First-principles data

GGA-PBE run on PdRuNi2Ge2Si2 in Pm, no. 6, superlattice, 1/1 stacking finished: mean interatomic distance between ruthenium and its 5 nearest neighbouring atoms = 2.468 Å, mean interatomic distance between palladium and its 5 nearest neighbouring atoms = 2.526 Å